First-principles data

Mg₂Ni₃O₈ (space group #166)
functional: r2SCAN+U
density: 4.35 g/cm^3
signed distance to the hull of all other phases (positive above): 45 meV/atom

Mg₂SiO₄ (dimagnesium silicate) (space group #36)
functional: r2SCAN meta-GGA
bulk modulus B: 190 GPa
experimental value: Mg2SiO4 (orthorhombic): bulk modulus = 128 GPa (single crystal, adiabatic, ultrasonic)

Sc₇Ir₂Te₂ (space group #44)
functional: GGA-PBEsol
density: 6.75 g/cm^3
signed distance to the hull of all other phases (positive above): 9 meV/atom
N(E_F): 0.76 per eV per atom

orthorhombic zinc tin nitride (space group #33), wavelength: 248, thickness: 2000, diameter: 80, bias: 5, gap: HSE06, bands: hse06
functional: AMSET (on HSE06's bands)
electron drift mobility in the photodiode: 2120.4 cm² V⁻¹ s⁻¹
mobility μ_p of holes in the photodiode material: 59.5 cm² V⁻¹ s⁻¹

Mn₂SnS₄ (space group #62)
functional: HSE06 hybrid DFT
calculated lowest direct bandgap: 2.10 eV
calculated band gap with SOC: 2.03 eV

GeSi₂O₆ (space group #15)
functional: r2SCAN meta-GGA
net magnetic moment μ: 0.00 μB per atom

Cu2ZnSiSe3S (space group Cm), temperature: 300, mass of: Si, mass: 72.6
functional: Boltzmann equation in r2SCAN, with Si's mass set to 72.6
relative coherence contribution to the lattice thermal conductivity at 300 K (BTE, r2SCAN, one element's mass changed): 2.21 %
four-phonon contribution to the total scattering rate of heat-carrying phonons at 300 K with one element's mass modified (BTE, r2SCAN): 12.0 %
phonon mean free path at 50% cumulative lattice thermal conductivity at 300 K (BTE, r2SCAN, one element's mass changed): 168.1 nm
κ_ph,a (300 K, r2SCAN BTE, modified mass for one atomic species): 5.78 W/m·K
κ_L along b at 300 K (r2SCAN, phonon BTE, modified mass for one element): 5.58 W/m·K
lattice thermal conductivity along the c axis at 300 K (BTE, r2SCAN, one element's mass modified): 5.67 W/m·K

AuVO₄ (space group #2)
functional: Boltzmann equation in r2SCAN+U
κ_C/(κ_P + κ_C) at T = 300 K (r2SCAN+U phonon BTE): 2.53 %
κ_L,max/κ_L,min at 300 K from the r²SCAN+U phonon BTE: 3.25
lowest directional κ_L at 300 K (r2SCAN+U, phonon BTE): 4.03 W/m·K
mean relative phonon linewidth at 300 K (r2SCAN+U): 1.8 %
r2SCAN+U direction-averaged lattice thermal conductivity κ_L at 300 K: 9.70 W/m·K

CaGa₁₀O₁₆ (space group #160)
functional: r2SCAN meta-GGA
formation energy from the elements: -2.13 eV/atom

chalcopyrite-type zinc tin antimonide
functional: r2SCAN+rVV10
density: 5.72 g/cm^3
signed distance to the hull of all other phases (positive above): -41 meV/atom
cohesive energy: 2.77 eV/atom
experimental value: density = 5.752 g/cm³ (chalcopyrite, X-ray)

Fe₃GaAl (space group #166)
functional: r2SCAN meta-GGA
formation energy from the elements: -0.07 eV/atom

In₃VO₇ (space group #63)
functional: r2SCAN meta-GGA
mean atomic volume: 12.0 Å³ per atom